Computed values

1. SiO2 film on the Si(001) substrate in model 2, O atom (bonded to 2 Si at 1.62 to 1.64 Å with an angle of 130°; 2.6 Å from the defect's centre; 0.2 Å into the Si from the interface) at interstitial H (charge 0; spin moment 1 μB; 1.9 Å into the Si from the interface) in a stack: HSE06 ΔSCF (remark: atoms' shifts narrowly missed their lab check; one small model of the interface; the mean of any spin-split line) change in the same atom's O 1s binding energy on introducing the defect -0.11 eV
2. B-doped wurtzite Ga0.75Sc0.25N with B on 4.17% of cation sites, stress-free, one quasi-random Ga34Sc12B2N48 cell: HSE06 on r²SCAN+rVV10 geometries (remark: this method missed its lab check) computed band gap E_g (counting any defect levels) 3.71 eV
3. V_N near the interface of SiO2 and Si3N4, with SiO2 on top, 5.0 Å into the amorphous Si3N4 from interface 2, at a site bonded to 3 Si, Fermi level at the VBM of amorphous Si3N4, against N2 molecules: HSE (remark: one site in one model; not checked against measurements) E_form(q = +1) 1.41 eV, E_form(q = 0) 3.43 eV, E_form(q = -1) 4.38 eV
4. OH-terminated amorphous SiO2 (4.1 OH nm⁻²), reaction O-H* + Mo(cht)(CO)3 → O-Mo(CO)3(cht·H)* (Mo(cht)(CO)3 = tricarbonyl(cycloheptatriene)molybdenum) at a full inhibitor layer of bis(dimethylamino)dimethylsilane (bound by SiMe2(NMe2)2 + H* → SiC4H12N* + C2H7N; 2.1 per nm²), 1.45 nm² cell: HSE06-D3(BJ)//r²SCAN+rVV10 (remark: not checked against measurements; one patch of a glass that a learned potential made; the slab has a lower form) E_TS relative to the separated reactants 1.11 eV, activation barrier relative to the adsorbed state 1.99 eV, E_TS(inhibited) − E_TS(uninhibited), each at its best site 1.13 eV, energy change of reaction from isolated reactants to adsorbed products 0.44 eV
5. low-density amorphous structure of InGaZnO4 at 4.75 grams per cubic centimetre, O atom (of a hydroxyl; neighbours Ga at 1.97 Å (which has 4 O), In at 2.14 Å (5 O), Zn at 2.47 Å (4 O); H at 0.981 Å; 0.98 Å from the defect) at interstitial H (charge +1; as a hydroxyl; nearest metals Ga at 2.4 Å, In at 2.7 Å, Zn at 2.9 Å, In at 2.9 Å and Zn at 3.2 Å): r²SCAN (remark: such values missed their lab check; a learned potential made the glass; the sign means little, as η is near 1) C_Q(¹⁷O) 6.45 MHz, EFG asymmetry parameter η 0.82
6. reaction H2* → 2 H* on Al-terminated RuAl(100) precovered with 7.4 Al per nm², 1.07 nm² cell: harmonic transition-state theory on rev-vdW-DF2 (remark: this method missed its lab check on clean surfaces' barriers) log10 of the reverse rate coefficient in s⁻¹ per surface site at 300 °C, for unit coverages of the reacting species 7.6, log10 of the reaction probability per incident gas molecule at 300 °C -7.1
7. tetragonal (P42/nmc) ZrO2 with La on 12.5% of the cation sites and Nb on 12.5% of the cation sites, stress-free, one quasi-random Zr24La4Nb4O64 cell: r²SCAN+rVV10 (remark: this method missed its lab check; the polar phase is strongly distorted) energy relative to the polar o-phase (Pca2_1) -45.2 meV per formula unit
8. elementary step SiH3* + * → SiH2* + H* on Ru(0001): rev-vdW-DF2 (remark: this method missed its lab check) barrier height from the adsorbed reactant to the transition state 0.01 eV
9. CH3C(C)N adsorbed on Mo(321): rev-vdW-DF2 net adsorbate charge (Bader partitioning of the electron density) -1.61 e, adsorbate-induced work function change, one adsorbate per 1.11 nm² -0.05 eV, harmonic ν_max of the adsorbate 3034 cm^-1
10. Al2O3 on arsenic-terminated (001) GaAs, model's only As atom bonded to two Al and two Ga in the GaAs in a stack: PBEsol on HSE06 geometries (remark: atoms' shifts narrowly missed their lab check; one small model of the interface) initial-state As 3d binding-energy shift (relative to the mean line inside the GaAs) 0.01 eV
11. c-BAs, Fe at an interstitial site, neutral, 2 unpaired electrons, 1e20 defects/cm³: r²SCAN + T-matrix and Boltzmann transport (remark: this method missed its lab check; leaves out scattering by the defect's spin or reorientation) average rate of phonon scattering by defects at 1.5 THz from bond-stiffness changes alone 0.13 ns⁻¹, average rate of phonon scattering by defects at 2 THz from bond-stiffness changes alone 0.46 ns⁻¹, average rate of phonon scattering by defects at 3 THz from bond-stiffness changes alone 3.5 ns⁻¹, average rate of phonon scattering by defects at 4 THz from bond-stiffness changes alone 26 ns⁻¹, average rate of phonon scattering by defects at 6 THz from bond-stiffness changes alone 70 ns⁻¹, average rate of phonon scattering by defects at 8 THz from bond-stiffness changes alone 67 ns⁻¹
12. rutile-type TiO2 with 1 Be and 1 W substituted on the Ti sublattice per 8-formula-unit cell, lowest arrangement found, stress-free, space group P1, the ideal rutile cell's axes a ≤ b: GGA-PBEsol (remark: not checked against measurements; the rutile cell is partly reconstructed; undoped rutile TiO2 comes out much too soft; includes local shifts around the defects) mean polar off-centring of titanium along the a axis 0.058 angstrom, avg. Ti polar shift ∥ b 0.008 angstrom, mean polar displacement Δ_Ti along c 0.084 angstrom
13. gas-phase dissociative ionization e⁻ + NEtMe2 → CH2NMe2⁺ + CH3 + 2 e⁻, parent molecule: ethyldimethylamine: PBE0-D3(BJ)//ωB97X-D3(BJ) thermochemical threshold at 0 K 8.91 eV
14. AlN(10-10) with every surface Al capped by one NH2 and every surface N by one H, reaction N-AlMe2* + N → N-AlMe(CH2)* + NH (hydrogen abstraction by a radical; following N-H* + AlMe3 → N-AlMe2* + CH4; the grafted Al is bonded to one N and one NH2 of the surface), 0.93 nm² cell: HSE06-D3(BJ)//r²SCAN+rVV10 (remark: not checked against measurements) activation energy E_a measured from the adsorbed state 0.75 eV, TS energy relative to isolated reactants 0.67 eV, reverse barrier from the adsorbed products 0.14 eV, largest energy rise from any state to any later state along the reaction coordinate, including product desorption 0.75 eV
15. gas-phase reaction Al(CH3)3 + SiH3NHSiH3 → Al(N(SiH3)2)(CH3)2 + CH4, second reactant: a molecular model of an imide bridge; surface modeled: silicon nitride: CCSD(T)//ωB97X-D3(BJ) (remark: not checked against measurements) enthalpy of reaction at 298 K -118.3 kJ/mol
16. initially unpassivated NiAl(110) with bromine adsorbed to an areal density of 1.1 atoms/nm², 0.92 nm² cell: r²SCAN+rVV10 broken backbonds per supercell 0.0
17. OH-terminated amorphous HfO2 (6.7 OH nm⁻²), reaction BuCCH → C6H9* + H* (by C-H scission; BuCCH = 1-hexyne), 1.19 nm² cell: r²SCAN+rVV10 (remark: one patch of a glass that a learned potential made) d_TS(H–O) of the bond formed in the reaction 1.21 angstrom, d_TS(C–Hf) of the bond formed in the reaction 2.47 angstrom, d_TS(C–H) of the bond cleaved in the reaction 1.38 angstrom, minimum possible magnitude of the transition state's imaginary frequency 820 cm^-1
18. antimony-doped germanium (Fd-3m) with a substitutional dopant concentration of 8.1×10²⁰ cm⁻³ (1.85 at.%), periodic array of neutral dopants, at the undoped r2SCAN lattice, no spin-orbit coupling, conduction band edge taken at L: TASK on r²SCAN geometries (remark: the same calculation in HSE06 missed its lab check; the band edge that is followed isn't the host's outermost in this method) computed ΔE_g (undoped host, same electron density, jellium background) -0.014 eV
19. P diffusion in fcc Cu (bulk): RPBE (remark: the same calculation in r2SCAN missed its lab check) diffusion activation energy Q, including any defect formation 1.29 eV
20. interstitial H in amorphous In-Ga-Zn oxide (In:Ga:Zn = 3:1:1), charge -1, as a hydroxyl whose O is bonded to Ga at 1.90 Å, Zn at 2.00 Å, with the next O 2.0 Å from H: r²SCAN (remark: a learned potential made the glass; this method's wavenumbers just missed their lab check) ω(O-H), harmonic stretch 3567 cm^-1, O–H bond distance 0.974 angstrom, Q_B(H) 0.61 e
21. diamond cubic Si in Fd-3m, B on Si's site next to interstitial Fe, charge 0, C3v symmetry, local vibrational mode: the 2nd highest of 2 found about its light atoms, 2-fold degenerate: PBEsol at r²SCAN's lattice (remark: further local modes may be missing) vibrational wavenumber in the harmonic approximation using a cell with 64 sites and a single k point 558 cm^-1
22. Ga dangling bond back-bonded to three N atoms near the interface of SiO2 on the polar faces of GaN, 0.7 Å into the GaN from interface 1, the Ga face, (0001), of GaN against SiO2, total charge 0, reaction: among the atoms of Ga• + HCl, a step that breaks O-H and forms Ga-Cl: RPBE (remark: one path at one site in one model; a more direct path may be much lower; a doubtful saddle; no saddle lies above both ends; not checked against measurements) energy at the top of the minimum-energy path relative to the unreacted neutral dangling bond and isolated HCl 1.53 eV
23. non-crystalline In–Ga–Zn oxide with [In]:[Ga]:[Zn] = 5:1:6, O atom (bonded to 2 In and 2 Zn; 3.57 Å from the defect) at an O vacancy (charge 0; the missing O was bonded to 2 In and 1 Ga; nearest metals Ga at 1.5 Å, In at 1.8 Å, Zn at 3.2 Å, In at 3.3 Å and Zn at 3.4 Å): LAK on r²SCAN geometries (remark: such values missed their lab check; a learned potential made the glass; includes a lasting rearrangement of the glass) C_Q(¹⁷O) 4.57 MHz
24. gaseous PhSH⁺, doublet, cation of: benzenethiol: ωB97X-D3(BJ) min. Hirshfeld spin on one CH group -0.03, max. Hirshfeld spin population per CH group 0.25